Computed values

amorphous indium gallium zinc oxide with an atomic ratio of In:Ga:Zn = 1:3:2, O atom (bonded to 1 In and 3 Ga; to 1 In and 2 Ga without the defect; 3.71 Å from the defect) at an O vacancy holding one H (charge +1; as H on metal; the missing O was bonded to 3 Ga; nearest metals Ga at 1.7 Å, Ga at 2.0 Å, Ga at 2.2 Å, Ga at 3.5 Å and Ga at 3.5 Å) | LAK on r²SCAN geometries (remark: such values missed their lab check; a learned potential made the glass) | quadrupole coupling C_Q of ¹⁷O: 2.66 MHz
bare TiN(100) slab, reaction [CHO2]* + MoO2Cl2 → Cl* + [CHO2]MoO2Cl* at a full inhibitor layer of HCOOH (bound by HCOOH → CHO2* + ½ H2; 5.6 per nm²), 1.78 nm² supercell, gas pressure 10 Pa | transition-state theory on r²SCAN+rVV10 (remark: not checked against measurements; from a constrained structure, not a true saddle; in the adsorbed product the ligand only bridges to the surface; the constraint may raise the top; the product can fall back, so it assumes a further step that takes 1 s; with estimated vibrations) | log10 of the net rate per site in s⁻¹, ignoring competing reactions (250 °C): -12.4 | log10 of the net rate per site in s⁻¹, ignoring competing reactions (400 °C): -12.8 | log10 of the net rate per site in s⁻¹, ignoring competing reactions (550 °C): -13.0
oxidative addition reaction [Rh(acac)] + NH3 → [RhH(acac)(NH2)] in the gas phase, acac: acetylacetonate | ωB97X-D3(BJ) | N-H distance (reacting bond in the second reactant): 1.01 Å | N-H Mayer bond order (reacting bond in the second reactant): 1.00 | Hirshfeld charge on the N in the second reactant: -0.33 e
butanal adsorbed on β-Si3N4(0001) with 6.0 NH2 and 6.0 NH per nm², coverage 0.67 per nm², intact | ωB97M-V//r²SCAN+rVV10 (remark: not checked against measurements; at best metastable, as a reacted form is lower in r2SCAN+rVV10) | adsorption energy (negative if bound): -0.54 eV
bare C54-TiSi2(001), N atom (bonded to 2 C and Si) of intact adsorbed SiMe2(NMe2)2, coverage 0.64 per nm² | PBEsol ΔSCF on r²SCAN+rVV10 geometries (remark: not checked against measurements; the thin slab distorts; the surface is metastable, as it has a lower form; the hole is probably overscreened in this small cell) | core-level N 1s binding-energy shift (relative to N bonded to 2 C and Si in gaseous SiMe2(NMe2)2, after adding the adsorbate-free surface's work function): -0.37 eV
Al3Nb in I4/mmm, no. 139, cleavage on the (110) plane, D022 structure, cut between atomic planes 1.35 Å apart, with Al outermost on one side and Nb and Al on the other | r²SCAN+rVV10 on r²SCAN geometries (remark: not checked against measurements; r2SCAN probably overstates the clean faces' magnetism) | relaxed work of separation (both faces together, in the 1×1 cell): 4.32 J/m² | rigid work of separation (both faces together, unrelaxed): 4.92 J/m² | peak traction (in rigid separation, estimated at r2SCAN's peak opening): 32.7 GPa
the aqueous cleavage of the Si-O bond of Si(OSiH3)(OH)F-OSiH3 (a cluster model of SiO2) by F⁻, 3 further explicit waters, etchant at 1 mol/L, associative path | LC-ωPBE-D3(BJ)/SMD//B3LYP-D4 (remark: this method missed its lab check; the change with temperature is unreliable) | log10 of the Eyring rate per bond in s⁻¹ (80 °C, 1 mol/L of etchant): -0.8
0.25 ML O(hcp)/Ru(0001)-(2×2), N atom (bonded to 2 C and Zr; one of 2 alike) of intact adsorbed ZrCp(NMe2)3, surface coverage 0.99 nm⁻² | PBEsol ΔSCF on r²SCAN+rVV10 geometries (remark: not checked against measurements; the hole is probably overscreened in this small cell) | core-level N 1s binding-energy shift (relative to N bonded to 2 C and Zr in gaseous ZrCp(NMe2)3, after adding the adsorbate-free surface's work function): 0.31 eV